Calculated properties

film of B6P(0001) (R-3m) on Ca2Pt3O8(0001) (R-3m) | r2SCAN+rVV10 | work of separation (WoS) 3.97 J m-2 | minimum interfacial distance 1.39 Å
K(110) in contact with Hf-terminated SrHfO3(101) | r2SCAN+rVV10 | separation between the metal and substrate slabs 1.90 Å
Cmc21 BaZnF4(110) on F-43m SiGe(110) | r2SCAN+rVV10 with HSE06 band edges | hole barrier from BaZnF4 into SiGe -5.32 eV | electron barrier from SiGe into BaZnF4 0.84 eV
LaZn5 on 4H-SiC(000-1) | r2SCAN with HSE06 band edges (remark: this method failed its lab check) | n-type SBH 2.32 eV | p-type SBH 0.82 eV
Ru(0001) in contact with layered boron nitride-structured BN(0001) | r2SCAN+rVV10 (remark: this method failed its lab check) | interfacial cleavage energy 0.71 J m-2 | work of adhesion (limited to the metal's work of cohesion) 0.71 J m-2 | equilibrium contact angle 141 deg
amorphous Ga0.8Al0.2O1.5 on GaAs | dielectric-dependent PBE0 (remark: a learned potential made the glass; this method failed its lab check) | theoretical E_g,ins 5.012 eV
Co3O4(100) (Fd-3m)/ZnGa2O4(100) (Fd-3m) interface | r2SCAN+rVV10 with HSE06 band edges | hole barrier from Co3O4 into ZnGa2O4 1.37 eV | electron barrier from ZnGa2O4 into Co3O4 0.15 eV
CuGaSe2(103) (I-42d)/AgAlS2(103) (I-42d) interface | r2SCAN+rVV10 with HSE06 band edges (remark: not checked against measurements) | hole barrier from CuGaSe2 into AgAlS2 1.21 eV | electron barrier from AgAlS2 into CuGaSe2 -0.61 eV
1L-phosphorene contacted by Cd(0001) | r2SCAN+rVV10 with HSE06 band edges (remark: this method failed a lab check: a barrier's change between two contacts, against spectra) | n-type SBH 0.312 eV | p-type SBH 1.206 eV
P6/mmm ThNi2(0001) on P63/m Ca5P3O12F(11-20) | r2SCAN+rVV10 (remark: this method failed a lab check: work of separation) | work of separation (WoS) 0.82 J m-2
film of AlP(100) (F-43m) on Pb2ZrTiO6(100) (I4mm) [perovskite (110)] | r2SCAN+rVV10 | minimum interfacial distance 1.70 Å
film of MoSi2(110) (I4/mmm) on Cd(0001) (P63/mmc) | r2SCAN+rVV10 | work of separation (WoS) 1.47 J m-2 | minimum interfacial distance 2.73 Å | work function of MoSi2 minus that of Cd 0.36 eV
MgGeP2(110) (I-42d)/AlP(110) (F-43m) interface | r2SCAN+rVV10 (remark: not checked against measurements) | hole barrier from MgGeP2 into AlP 0.21 eV | electron barrier from AlP into MgGeP2 0.01 eV
LaPt5 on top of AlGaAs2(001) | r2SCAN with HSE06 band edges (remark: this method failed its lab check) | n-type SBH 1.06 eV | p-type SBH 0.68 eV
Cu3Au(111) on LaInO3(100) (orthorhombic perovskite structure) | r2SCAN+rVV10 with HSE06 band edges | n-type SBH 1.79 eV
film of TiSi(001) (Pnma) on Si3N4(0001) (P63/m) | r2SCAN+rVV10 (remark: this method failed a lab check: work of separation) | work of separation (WoS) 2.90 J m-2
Pm-3m LaZn(100) on Cmce Bi2TeO6(010) | r2SCAN+rVV10 | minimum interfacial distance 1.95 Å | interface dipole -1.55 eV
MnPS3(001) (C2/m)/6H SiC(0001)B interface | r2SCAN+rVV10 with HSE06 band edges | hole barrier from MnPS3 into SiC -1.65 eV | electron barrier from SiC into MnPS3 -1.58 eV
film of CoNb on a-ZrO2 | DFT (r2SCAN) (remark: a learned potential made the glass; this method failed a lab check: effective work function on HfO₂) | WF_eff 3.961 eV
film of YIr2(110) (Fd-3m) on GaP(110) (F-43m) | r2SCAN+rVV10 | minimum interfacial distance 2.28 Å | interface dipole -0.33 eV
MgS0.5Se0.4375Te0.0625/In0.4375Ga0.5625As0.8125P0.125Sb0.0625 interface on a (110) InP substrate | HSE06+SOC (remark: this method failed a lab check: barrier for electrons) | electron barrier from MgS0.5Se0.4375Te0.0625 into In0.4375Ga0.5625As0.8125P0.125Sb0.0625 -0.973 eV
C49-TiSi2(010)/Si(001):Mo_Ti, interface site, 1.69×10¹⁴ cm⁻² | hybrid DFT (HSE06) (remark: an idealized interface; the same calculation in r2SCAN failed its lab check) | n-type SBH modulation by the interfacial dopant, relative to the undoped contact -0.03 eV
Pm-3m HfRu(110) on F-43m AlSb(110) | r2SCAN+rVV10 with HSE06 band edges (remark: this method failed a lab check: a barrier's change between two metals on one substrate) | n-type SBH 0.89 eV | p-type SBH 0.67 eV
I4/mmm TiAl3(101) on P-3m1 MgI2(0001) | r2SCAN+rVV10 | minimum interfacial distance 3.45 Å | interface dipole 0.81 eV